Computed values

[DFT-r2SCAN] Zr2FeCo2 (Immm) (remark: metallic, and in good metals electrons carry most of the heat): bulk over shear modulus = 3.29, longitudinal sound speed = 5.16 km/s, transverse sound speed = 2.40 km/s, mean sound speed = 2.70 km/s, Debye temperature = 322 K, minimum lattice thermal conductivity = 0.89 W/(m K)
[DFT-r2SCAN] orthorhombic LaMgPd2In4 intermetallic (Amm2) (remark: metallic, and in good metals electrons carry most of the heat): bulk over shear modulus = 2.65, longitudinal sound speed = 3.88 km/s, transverse sound speed = 1.95 km/s, mean sound speed = 2.18 km/s, Debye temperature = 230 K, minimum lattice thermal conductivity = 0.54 W/(m K)
[DFT-r2SCAN] CsCl-type CaTl (Pm-3m) (remark: metallic, and in good metals electrons carry most of the heat): bulk over shear modulus = 1.85, longitudinal sound speed = 3.00 km/s, transverse sound speed = 1.68 km/s, mean sound speed = 1.87 km/s, Debye temperature = 182 K, minimum lattice thermal conductivity = 0.38 W/(m K)
[DFT-r2SCAN] monoclinic Ca3Au4In2 intermetallic (C2/m) (remark: metallic, and in good metals electrons carry most of the heat): bulk over shear modulus = 3.42, longitudinal sound speed = 3.06 km/s, transverse sound speed = 1.40 km/s, mean sound speed = 1.58 km/s, Debye temperature = 164 K, minimum lattice thermal conductivity = 0.39 W/(m K)